We ran rev-vdW-DF2 on the band of the twist of CH2 bonded to two C (the lower in wavenumber of 2 such; one mode per cell) at the reacting site after the step Ru(chd)(CO)3 → Ru(chd)(CO)2* + CO (chd = 1,3-cyclohexadiene) on α-cristobalite SiO2(101) surface with 4.9 single silanol groups per nm² (supercell cross-section 1.6 nm²) (remark: such values missed their lab check in r2SCAN+rVV10; the product may have lower forms) and found that its harmonic wavenumber is 1168 cm-1.